First-principles data

Compound & Case & Functional & Remark & E_diss at 0 K [eV] \\
\hline
the gas-phase dissociation HfCp2Br⁺ → HfCp2 + Br⁺ & - & ωB97M-V//ωB97X-D3(BJ) & not checked against measurements; a ground state's spin is unsure & 10.61 \\
the gas-phase dissociation MoCp(allyl)(CO)2⁻ (rearranged) → MoCp(CO)2⁻ + allyl & - & ωB97M-V//ωB97X-D3(BJ) & not checked against measurements & 2.16 \\
gas-phase dissociation BCl3(OMe2)⁺ → BCl3⁺ + Me2O & - & ωB97M-V//ωB97X-D3(BJ) & not checked against measurements & 2.12 \\
gas-phase dissociation SnMe2(CF3)⁻ → SnMe(CF3) + CH3⁻ & - & ωB97M-V//ωB97X-D3(BJ) & not checked against measurements & 3.91 \\
gas-phase dissociation GeCl3(OtBu)⁻ → GeCl2(OtBu)⁻ + Cl & - & ωB97M-V//ωB97X-D3(BJ) & not checked against measurements & 1.96 \\
the gas-phase dissociation SbH2Ph⁺ → SbHPh + H⁺ & - & ωB97M-V//ωB97X-D3(BJ) & not checked against measurements & 7.81 \\
the gas-phase dissociation BF(OH2)⁺ → B(OH2)⁺ + F & - & ωB97M-V//ωB97X-D3(BJ) & not checked against measurements & 5.72 \\
gas-phase dissociation TaCl4(dmp)⁻ → TaCl3(dmp)⁻ + Cl & dmp: 3-dimethylaminopropyl & ωB97M-V//ωB97X-D3(BJ) & not checked against measurements & 4.62 \\
the gas-phase dissociation AlH2(SMe)⁺ → AlH(SMe) + H⁺ & - & ωB97M-V//ωB97X-D3(BJ) & not checked against measurements & 8.08 \\
gas-phase dissociation MoEtCl⁻ (rearranged) → MoCl + C2H5⁻ & - & ωB97M-V//ωB97X-D3(BJ) & not checked against measurements & 3.77 \\
gas-phase dissociation ZrCl(NMe2)2⁺ → ZrCl(NMe2)⁺ + NMe2 & - & ωB97M-V//ωB97X-D3(BJ) & not checked against measurements & 4.22 \\
the gas-phase dissociation GeH(OH)3⁺ → Ge(OH)3 + H⁺ & - & ωB97M-V//ωB97X-D3(BJ) & not checked against measurements & 6.23 \\
gas-phase dissociation Mo(iPr)F5⁻ → MoF5⁻ + iPr & - & ωB97M-V//ωB97X-D3(BJ) & not checked against measurements & 1.12 \\
removal of one neutral bromine atom from gaseous InBr3⁻ to leave InBr2⁻ & - & ωB97M-V//ωB97X-D3(BJ) & not checked against measurements & 2.23 \\
gas-phase dissociation IrCp(CO)(PF3)⁻ → IrCp(CO)⁻ + PF3 & - & ωB97M-V//ωB97X-D3(BJ) & not checked against measurements & 1.71 \\
gas-phase dissociation Ir(MeCp)(C4H6)⁻ (rearranged) → Ir(C4H6) + MeCp⁻ & ligand: butadiene & ωB97M-V//ωB97X-D3(BJ) & not checked against measurements; the ion is at best metastable & 3.21 \\